Simulation summary

r2SCAN+rVV10 predicts that a free-standing (011) film of 4 cation layers cut from polar orthorhombic (Pca21) ZrO2 (polar axis c, with 1 × (OH⁻ added on the positive face and H⁺ added on the negative face) per 38 Å² cell) (remark: the same calculation in HSE06 missed its lab check; sensitive to the arrangement of H; the k-mesh can miss a band edge) has a bulk-based ionization potential (IP) of the positive polar face of 7.16 eV and an E_vac − E_VBM(bulk) at the negative polar surface of 6.11 eV. GGA-PBEsol gives a single Rh adatom at a B-type step on Rh(111) a total-energy difference, adatom at the base of the step minus adatom on the terrace of -1.088 eV. HSE predicts that an O vacancy near the interface of HfO2/SiO2 on Si(001) (3.5 Å into the amorphous HfO2 from interface 2, the first interface of SiO2 with HfO2, at a site bonded to 3 Hf) (remark: one site in one model) has a net spin polarization N↑ − N↓ in charge state +1 of 1 μ_B, a closest Hf–Hf distance across the vacancy at charge +1 of 3.27 Å and a Hirshfeld spin population of the most spin-polarized atom, Hf, charge state +1 of 0.29 μ_B. ωB97M-V//ωB97X-D3(BJ) predicts that the gas-phase ion-pair formation e⁻ + ZnMe2(PMe3) → ZnMe(PMe3)⁺ + CH3⁻ + e⁻ (remark: not checked against measurements) has an Eth (thermochemical, 0 K) of 7.49 eV. HSE06 on r2SCAN geometries predicts that an In atom (neighbours O at 2.05, 2.09, 2.13, 2.18 and 2.39 Å; nearest metal Ga at 3.14 Å; 2.39 Å from the defect) at an O vacancy (charge +1; the missing O was bonded to 2 In, 1 Ga and 1 Zn; nearest metals In at 1.9 Å, Zn at 2.2 Å, In at 2.4 Å, Ga at 2.6 Å and Ga at 3.7 Å) in amorphous InGaZnO_x (In/Ga/Zn molar ratio 2/3/1) (remark: not checked against measurements; a learned potential made the glass; it may ionize in a larger cell; this method's Ga and In couplings were 30 to 70% too small in two measured radicals; the isotropic part lacks core polarization; this form is never the stable one in HSE06) has an isotropic hyperfine constant A_iso of ¹¹⁵In of 87.0 MHz, a ¹¹⁵In A-tensor principal value (smallest by absolute value) of 85.0 MHz, a middle eigenvalue of the In-115 hyperfine matrix (ordered by magnitude) of 85.0 MHz and a largest-magnitude principal value of the ¹¹⁵In hyperfine tensor of 90.0 MHz. HISS predicts that oxygen vacancy near the a-Al2O3/a-In3GaZn2O8 interface (z = 4.2 Å into a-Al2O3 (z = 0 at interface 1), bonding neighbors: 3 Al) (remark: one site in one model; shallow levels aren't counted; a lower structure may be missing) has a Fermi-level-independent charge state in the band gap of amorphous In3GaZn2O8 of 2 e. transition-state theory on rev-vdW-DF2//r2SCAN+rVV10 predicts that MoCl5 adsorbed on a full inhibitor layer of butylphosphonic acid (bound by BuPO3H2 + H* → PC4H10O3* + H2; 5.1 per nm²), less one molecule per cell, on silicon (100) surface, 2×1 dimer reconstruction, with one hydrogen atom on each dimer atom (1.18 nm² surface unit cell, gas-phase pressure of 10 Pa) (remark: not checked against measurements; with estimated vibrations) has a log10 of the equilibrium fractional coverage by the intact molecule at 400 °C, ignoring reactions of -8.8. r2SCAN+rVV10 with HSE06 band edges predicts that a Pt_W center in 2H-tungsten diselenide has a highest stable charge state of 1 e. r2SCAN on r2SCAN+rVV10 geometries gives a surface F atom (bonded to N of the adsorbate; 1.5 Å above the adsorbate-free surface's top heavy atom) beside reacted NH (turned into FHN (with F from the slab, on Al)) on fluorinated α-Al2O3(0001) surface with 15.3 bridging F atoms per nm² (surface coverage 0.73 nm⁻²) (remark: other products may be lower) an atoms-in-molecules (AIM) charge on F in the ground state of -0.34 e and a Bader atomic charge q(F) in the core-hole final state, hole charge counted of 0.19 e. PBEsol on r2SCAN+rVV10 geometries predicts that Y_Hf–V_O complex at the 180° (010) domain wall in orthorhombic Pca2_1 HfO2 (with the tetragonal pattern reversed and the polar layers in register, which is locally Pbca, charge +1, defect at (0, 0, 0) and (0.25, -0.25, -0.25) of the non-polar parent's cell, 3-fold O site, one defect per 53 Å² of wall, wall moving with oxygen staying in its cation tetrahedron) (remark: not checked against measurements; uncorrected for its images' field, which can attract the wall) has an easier-direction activation barrier for a domain-wall step across the defect of 0.454 eV, a harder-direction activation barrier for a domain-wall step across the defect of 0.694 eV, a largest overall uphill energy for the domain wall to get past the defect, easier of the two directions of 2.026 eV and an overall activation energy for the domain wall to cross the defect, harder direction of 2.138 eV. scalar-relativistic LDA gives a neutral Zr atom interacting with a neutral Ta atom in vacuum (energies in the center-of-mass system, collision at zero impact parameter, lowest state found) (remark: not checked against measurements; lacks spin-orbit coupling, which matters here) a minimum internuclear distance at a collision energy of 1 eV of 1.684 Å, a minimum internuclear distance at a collision energy of 3 eV of 1.643 Å, a minimum internuclear distance at a collision energy of 10 eV of 1.537 Å, a minimum internuclear distance at a collision energy of 30 eV of 1.378 Å and a minimum internuclear distance at a collision energy of 100 eV of 1.152 Å. ωB97M-V//ωB97X-D3(BJ) predicts that gaseous Hf(OMe)2(SMe) (name: (methanethiolato)dimethoxohafnium) (remark: not checked against measurements) has an adiabatic ionization energy of 6.03 eV.